DFT results

Calculations on bcc Cr (111)/hexagonal CdS (0001)A with r2SCAN+rVV10 yield a shortest distance across of 2.25 Å and an interface dipole of -0.479 eV. Calculations on orthorhombic PdGe (111)/orthorhombic BaMgF$_{4}$ (010) with r2SCAN+rVV10 yield a shortest distance across of 2.36 Å and an interface dipole of 0.350 eV. With r2SCAN+rVV10, we obtain for tetragonal Sn (100)/orthorhombic BaSiN$_{2}$ (010) a shortest distance across of 3.61 Å and an interface dipole of 2.18 eV. Calculations on P-6m2 NbN(10-10) on P-62m TaN(11-20) with r2SCAN+rVV10 yield a shortest distance across of 2.11 Å. Calculations on face-centered cubic Ag (110)/tetragonal Li$_{2}$CN$_{2}$ (101) with r2SCAN+rVV10 yield a shortest distance across of 2.44 Å and an interface dipole of 1.36 eV. With r2SCAN+rVV10, we obtain for Fm-3m Pt(100) on Fm-3m CaS(100) a shortest distance across of 2.38 Å and an interface dipole of 2.45 eV. Calculations on P42/mnm V8N(100) on P42/mnm MgH2(100) with r2SCAN+rVV10 yield a shortest distance across of 1.79 Å and an interface dipole of 1.13 eV. Calculations on bcc Na (100)/hexagonal KSnAs (10$\bar{1}$0) with r2SCAN+rVV10 yield a shortest distance across of 2.91 Å and an interface dipole of -0.282 eV. With r2SCAN+rVV10, we obtain for hexagonal Dy (10$\bar{1}$0)/orthorhombic GeAsSe (001) a shortest distance across of 2.70 Å and an interface dipole of -1.52 eV. Calculations on spinel ZnCr$_{2}$O$_{4}$ (100)/cubic C (100) with r2SCAN+rVV10 yield a shortest distance across of 1.23 Å and an interface dipole of 0.0517 eV. With r2SCAN+rVV10, we obtain for α-Ta (100)/trigonal La$_{2}$O$_{3}$ (0001) a shortest distance across of 2.04 Å and an interface dipole of 1.71 eV. Calculations on fcc Pb (111)/trigonal GaPO$_{4}$ (0001), fit 3 with r2SCAN+rVV10 yield a shortest distance across of 2.23 Å and an interface dipole of -0.995 eV. Calculations on orthorhombic TiSi (210)/α-ZnAl$_{2}$S$_{4}$ (100) with r2SCAN+rVV10 yield a shortest distance across of 2.20 Å and an interface dipole of -1.05 eV. With r2SCAN+rVV10, we obtain for CsCl-type TmTl (110)/rhombohedral SnSb$_{2}$Te$_{4}$ (0001) a shortest distance across of 2.94 Å and an interface dipole of -0.476 eV. With r2SCAN+rVV10, we obtain for orthorhombic Y$_{4}$C$_{5}$ (110)/tetragonal Cu$_{2}$HgSiTe$_{4}$ (110) a shortest distance across of 1.96 Å and an interface dipole of -1.25 eV. With r2SCAN+rVV10, we obtain for hexagonal C (0001)/tetragonal GeO$_{2}$ (110), fit 3 a shortest distance across of 2.92 Å and an interface dipole of -1.59 eV. Calculations on hexagonal La (0001)/zircon-type HfSiO$_{4}$ (101) with r2SCAN+rVV10 yield a shortest distance across of 2.36 Å and an interface dipole of 1.07 eV. With r2SCAN+rVV10, we obtain for Cmcm Hf3AlN(001) on R-3m RbSmSe2(10-14), fit 2 a shortest distance across of 2.51 Å and an interface dipole of 1.03 eV. Calculations on hexagonal YCu$_{5}$ (10$\bar{1}$0)/monoclinic Ta$_{2}$O$_{5}$ (100) with r2SCAN+rVV10 yield a shortest distance across of 2.17 Å and an interface dipole of -1.20 eV. Calculations on trigonal IrGe$_{4}$ (10$\bar{1}$1)/tetragonal AlInAs$_{2}$ (100) [zincblende (110)] with r2SCAN+rVV10 yield a shortest distance across of 2.49 Å and an interface dipole of 0.0460 eV. With r2SCAN+rVV10, we obtain for cubic RuAl (110)/orthorhombic AlO$_{2}$H (100), fit 2 a shortest distance across of 2.41 Å and an interface dipole of 1.41 eV. Calculations on cubic TiN (100)/β-Mg$_{2}$V$_{2}$O$_{7}$ (001) with r2SCAN+rVV10 yield a shortest distance across of 1.89 Å and an interface dipole of -1.55 eV. With r2SCAN+rVV10, we obtain for rhombohedral RbDyS$_{2}$ (11$\bar{2}$0)/cubic Si (111), fit 2 a shortest distance across of 2.24 Å. Calculations on cubic VN (100)/cubic IrP$_{3}$ (100) with r2SCAN+rVV10 yield a shortest distance across of 2.47 Å and an interface dipole of -1.65 eV.